NiSi(100) slab in Pnma, MnP-type structure, axes b < a < c, 15.3 Å slab, cut between atomic planes 0.87 Å apart, with Ni outermost on one side and Si on the other, reconstructed in a cell of 5.56 × 6.69 Å, on the side cut with Si outermost, for the Si atom 0.69 Å below the outermost atom; DFT-r2SCAN (remark: r2SCAN probably overstates the clean faces' magnetism); Bader charge: 0.00 e; shortest silicon-nickel distance: 2.305 Å
gas-phase dissociative ionization e⁻ + MoO2Cl(OEt) → MoO2(OEt) + Cl⁺ + 2 e⁻; r²SCAN-D4//ωB97X-D3(BJ) (remark: not checked against measurements); thermodynamic threshold (T = 0 K): 17.48 eV
first transition state in the aqueous cleavage of the Si-O bond of Si(C2H5)(OH)2-OSiH3 (a cluster model of a low-k film or a silane's monolayer) by HF2⁻, 3 further explicit waters, etchant at 1 mol/L, associative path; at this point: Si-F forms; B3LYP-D4/C-PCM; r(Si–O_leaving): 1.684 Å; modulus of the imaginary frequency ω_i: 139 cm⁻¹; Si-F distance (forming bond): 2.204 Å; ∠(forming bond, bond to LG): 171 degrees
gaseous hydroxytrimethylsilane (SiMe3(OH)), C atom (bonded to 3 H and Si; one of 3 alike), isolated molecule; r²SCAN ΔSCF on r²SCAN+rVV10 geometries; C 1s CEBE (vs. vacuum, calibrated to one measured line): 289.89 eV; C 1s core-level shift with respect to C bound to 4 H atoms in gaseous CH4: -0.96 eV; C 1s XPS shift due to initial-state effects, relative to C with 4 bonded H neighbors in CH4 vapor: -0.17 eV; final-state contribution to the C 1s core-level shift relative to C bonded to 4 H in gas-phase CH4: -0.79 eV
amorphous indium gallium zinc oxide with an atomic ratio of In:Ga:Zn = 1:1:2, O atom (bonded to 3 In and 1 Ga at 1.88 to 2.36 Å), defect-free quenched configuration #2; r²SCAN with semicore states (remark: such values missed their lab check; a learned potential made the glass); ¹⁷O C_Q: 1.63 MHz
the reaction CH3CHCHC* → CH2CHCHC* + H* on Rh(211); r²SCAN+rVV10//rev-vdW-DF2 (remark: not checked against measurements; the slab's lower magnetic state isn't used); energy of reaction with all species adsorbed separately: -0.45 eV
isolated neutral Zn–Xe atom pair, lowest state found, E(AB) − E(A) − E(B); scalar-relativistic Hartree-Fock (remark: not checked against measurements); interaction energy at a separation of 0.7 Å: 774.9 eV; interaction energy at a separation of 0.8 Å: 472.3 eV; interaction energy at a separation of 0.9 Å: 289.4 eV; interaction energy at a separation of 1 Å: 180.8 eV; interaction energy at a separation of 1.1 Å: 116.7 eV; interaction energy at a separation of 1.2 Å: 77.73 eV
scission of surface-bound CCNH2 into surface-bound CNH2 and a carbon adatom on Co(0001); harmonic transition-state theory on rev-vdW-DF2 (remark: this method missed its lab check on barriers); log10(k_1/s⁻¹), forward step, T = 200 °C: 2.9; log10(k_1/s⁻¹), forward step, T = 300 °C: 4.6; log10(k_1/s⁻¹), forward step, T = 400 °C: 5.7; log10(k_rev/s⁻¹) at 300 °C, per site at unit coverages: 5.3
pristine (111) face of Cu2O, ordered monolayer of the carboxylic acid C7H6O2 (R-COOH → RCOO* + H*, R = phenyl, H* on a surface anion); r²SCAN+rVV10 on rev-vdW-DF2 geometries (remark: this kind of calculation missed its lab check; a non-stoichiometric surface may be more stable; at one density or more, not every molecule is bonded to the surface; at one density or more, protons moved, so the layer isn't quite the equation's product; at one density or more, includes a rearrangement of the surface); grafting density that minimizes the energy per molecule (candidates 3.23 and 4.84): 3.23 molecules/nm²
gas-phase reaction AlMe2(NEt2) → AlMe2(NHEt) + C2H4; CCSD(T)//PBE0-D3(BJ) (remark: not checked against measurements); 298 K reaction enthalpy: 68.0 kJ/mol
polar orthorhombic Hf0.5Zr0.5O2 (space group 29) with a cation-site Sn fraction of 18.8%, cell and ions relaxed to zero stress, single Hf13Zr13Sn6O64 SQS cell, single-domain state, 1 along the long axis, 3 along P measured from the fluorite phase; DFT (LDA) (remark: not checked against measurements; uncertain, as one strain is very soft); piezoelectric strain coefficient d33: -4.5 pm/V; piezoelectric strain coefficient d31: -6.9 pm/V; piezoelectric strain coefficient d32: -1.2 pm/V; piezoelectric strain coefficient d15: -5.0 pm/V; piezoelectric strain coefficient d24: 5.0 pm/V
O vacancy with added H near the amorphous Al2O3/amorphous InGa3Zn2O8 interface, 0.3 Å deep in a-InGa3Zn2O8, measured from interface 1; HISS (remark: one site in one model; the glass itself may hold the carrier; the passivant doesn't stay bonded at the defect; includes a wider rearrangement of the stack; its depth differs with its charge; the same calculation in HSE06 missed its lab check); trap energy E_T − E_V for the +3/+1 transition, with respect to the a-InGa3Zn2O8 valence band: 3.62 eV
the reaction Pt(CH3)2* → Pt(CH2)(CH3)* + H* on Si-terminated PtSi(011) (axes b < a < c); RPBE//rev-vdW-DF2 (remark: a pose with a barely broken bond is lower); activation energy from the adsorbed reactant: 1.91 eV
gaseous GaMe2(nBu), name: butyldimethylgallium; ωB97X-D3(BJ); ZPE: 5.293 eV
polar orthorhombic (Pca21) ZrO2 with Al on 6.25% of the cation sites and compensating vacancies on 1.56% of the O sites, (001) film at +1% biaxial strain, one quasi-random Zr30Al2O63 cell, uniform polarization reversal with oxygen crossing the cation planes, through Pbcm; DFT (LDA) (remark: not checked against measurements); ferroelectric switching energy barrier: 131.0 meV per formula unit; reaction energy of polarization switching, E_final − E_initial, without dopant rearrangement: 13.9 meV per formula unit; P_sp (half the switching charge along c): 72.4 μC cm⁻²
gas-phase ion-pair formation e⁻ + Hf(NH2)(NMe2)2 → Hf(NH2)(NMe2)⁺ + NMe2⁻ + e⁻; PBE0-D3(BJ)//ωB97X-D3(BJ) (remark: not checked against measurements); thermodynamic threshold (T = 0 K): 9.27 eV
amorphous In-Ga-Zn oxide (In:Ga:Zn = 2:2:1), Zn atom (bonded to 6 O; to 5 O without the defect; 2.59 Å from the defect) at interstitial H (charge +1; as a hydroxyl; nearest metals Zn at 2.4 Å, Zn at 2.6 Å, In at 2.7 Å, In at 2.7 Å and In at 2.8 Å); DFT-r2SCAN (remark: not checked against measurements; a learned potential made the glass; without the cell's charged background, about 0.2 eV higher per unit of positive charge; with the core hole its sign may differ); initial-state Zn 1s core-level shift (CLS) from the mean Zn binding energy in the defect-free film: 0.25 eV; initial-state chemical shift of the Zn 1s XPS binding energy from the same atom's defect-free value: 0.23 eV
tetragonal ZrO2, Cl in an interstitial position (Cl_i); DFT-r2SCAN (remark: this charge state isn't settled); shortest Cl–O separation, defect charge +5: 1.52 Å; shortest Cl–O separation, defect charge +3: 1.70 Å; shortest Cl–Zr separation, defect charge -1: 2.45 Å
Si(100)-(2×1) with mixed OH/H termination, one OH and one H on every dimer, all OH on a common side of the row, etch step (*Si)2(*SiH)Si(OH) + HF(g) + H2O(g) → (*Si)(*SiH)SiF(OH) + *SiH + H2O(g) (HF breaking the Si-Si back bond, with H2O as the proton's relay), 1.18 nm² slab cell; transition-state theory on RPBE//r²SCAN+rVV10 (remark: r2SCAN+rVV10 missed its lab check on barriers; a higher saddle may lie on the way); base-10 logarithm of the forward rate constant in s⁻¹ at 25 °C, with the adsorbed state as the initial state: -22.5; base-10 logarithm of the forward rate constant in s⁻¹ at 250 °C, with the adsorbed state as the initial state: -7.5; base-10 logarithm of the forward rate constant in s⁻¹ at 600 °C, with the adsorbed state as the initial state: 0.4
amorphous Ga2O3, O atom (bonded to 3 Ga; 3.63 Å from the defect) at an O vacancy holding one H (charge -1; as H on metal; the missing O was bonded to 3 Ga; nearest metals Ga at 1.8 Å, Ga at 1.9 Å, Ga at 2.4 Å, Ga at 3.3 Å and Ga at 3.6 Å); LAK on r²SCAN geometries (remark: such values missed their lab check; a learned potential made the glass; metals trap two of the electrons, and in HSE06 such forms are almost never as stable as charge +1); ¹⁷O C_Q: 6.73 MHz
rutile TiO2 with 1 Sc for Ti and 1 interstitial H in 8 formula units, lowest arrangement found, stress-free, space group P1, the ideal rutile cell's axes a ≤ b, single domain at 0 K and fixed strain; DFT-PBEsol (remark: the same calculation in r2SCAN+rVV10 missed its lab check; undoped rutile TiO2 comes out much too soft); lowest principal value of the static dielectric constant κ: 50.6; second-largest eigenvalue of the total (electronic + ionic) dielectric tensor: 99.7; largest principal component of the total (electronic + ionic) static dielectric tensor: 139
organosilicate glass (SiCOH) with 25% of its bridges as Si-CH2-Si (Si32C16O48H32 model), one H2O molecule, in the ring of 7 Si and 7 O forming one cell's limiting constriction, whose centre lies 2.32 Å from the nearest atom of the undistorted network, shortest contact 1.78 Å for H···O; rev-vdW-DF2 on r²SCAN+rVV10 geometries (remark: not checked against measurements; the glass is a bond-switching model); gas permeation barrier, taken as the maximum insertion energy along the easiest path through the glass with respect to the free gas: -0.02 eV; bottleneck energy of the easiest diffusion path through the glass, relative to the most stable site: 0.54 eV
wz-Al0.75Sc0.25N with Si and compensating vacancies on 6.25% and 2.08% of the cation lattice sites, respectively, (0001) monodomain film, in-plane biaxial strain +2%, a single quasi-random Al32Sc12Si3N48 configuration; DFT-r2SCAN (remark: not checked against measurements); e33: 2.73 C/m2; e31: -0.47 C/m2; e15: -0.12 C/m2; thin-film piezoelectric stress constant e31,f (clamped): -2.03 C/m2
C in Fd-3m, Bi at a substitutional site (Bi_C), defect charge +1, conc. 1E20 cm-3, temp. 300 K, relaxation-time approx., w/o free-carrier scattering; HSE06 (partly with r²SCAN force constants) + T-matrix and Boltzmann transport (remark: the same calculation in r2SCAN missed its lab check on dopants that give free carriers; from a small supercell, whose images affect the defect strongly); upper cutoff frequency for 50% of the cumulative phonon thermal conductivity: 14 THz; phonon mean free path (MFP) at which cumulative κ reaches 50% of the total: 120 nm